* CO2 (space group Pbcn), at 1.5 GPa: HSE06+D3 longest distance from C to its first shell of neighbours 1.161 Å
* Ag₄InSn₂Sb (space group I4/mmm, no. 139): HSE06 density of states within about 0.2 eV of the Fermi level 0.435 states/eV per atom
* Ti2CoVSi2 (space group R3m): LAK (remark: doubtful: it includes the strain energy of another functional's geometry) formation energy -0.40 eV/atom
* GaAl₃P₂Sb₂ (space group Amm2, no. 38): PBEsol electron effective mass 0.13 m_e